Simulation summary

PdPt8 [I4/mmm] was studied in r2SCAN+D3(BJ)-ATM+SOC, where its N(E) within ~0.2 eV of E_F equals 1.613 states/eV per atom.
Al3CuP2Se2 [P-4m2] (+2% (001) biaxial strain) was studied in r2SCAN+D3(BJ)-ATM (remark: doubtful), where its mean clamped-ion dielectric constant equals 7.198 and its polarization-averaged long-wavelength refractive index equals 2.683.
Ti4C2SbAs [P-6m2] was studied in PET-OMat-S (machine-learned potential), where its Hill shear modulus equals 77.33 GPa, its E_VRH equals 197.2 GPa, its elastic tensor component C11 equals 231.1 GPa, its elastic tensor component C12 equals 100.4 GPa, its elastic tensor component C13 equals 105.4 GPa and its elastic tensor component C33 equals 230.2 GPa.
ZrSn2S4Se2 [P3m1] was studied in optPBE-vdW, where its harmonic mean of the directional hole effective masses equals 0.336 m_e.